First-principles data

Compound & Symmetry & System & Theory & Remark & γ_surf [J/m^2] \\
\hline
(100) InAl2Sb3 surface & I-4m2 & 4.4 Å film & PET-OMat-S (machine-learned potential) & - & 0.40 \\
(010) PtSeTe surface & Cm & 7.8 Å film & rev-vdW-DF2 & doubtful: it includes the strain energy of another functional's geometry & 1.03 \\
W2C & Pbcn & (001) surface, 7.8 Å film & DFT-r2SCAN & doubtful: it includes the strain energy of another functional's geometry & 3.54 \\
(100) β-gallium oxide surface & C2/m & 18.2 Å film & PBE+D3 & doubtful: it includes the strain energy of another functional's geometry & 0.82 \\
(100) IrAgSi2 surface & Pmn21 & 3.6 Å film & DFT-PBEsol & - & 1.33 \\
(001) AgCuF4 surface & P21/c & 5.7 Å film & DFT (LDA) & doubtful: it includes the strain energy of another functional's geometry & 0.29 \\
Ga2Al2SbAs3 & R3m & (11-20) surface, 8.3 Å film & PET-OMat-S (machine-learned potential) & - & 0.55 \\
(11-20) ordered Hf0.5Zr0.5N surface & P-6m2 & 7.9 Å film & DFT-r2SCAN & - & 2.64 \\